Computed values

With r2SCAN meta-GGA, we obtain for the (11-20) surface of AuCuSn2 [P312] (11.0 Å film) an average nearest-neighbour interatomic distance of 2.642 angstrom, a vertical distance between the film's topmost and bottommost nuclei of 9.481 angstrom and a separation of the closest pair of atoms of 2.575 angstrom.

Calculations on the wolframite NiWO4(001) surface (7.4 Å thick layer) with DFT (PBE) yield an average nearest-neighbour interatomic distance of 1.843 angstrom, a vertical distance between the film's topmost and bottommost nuclei of 7.662 angstrom and a separation of the closest pair of atoms of 1.721 angstrom.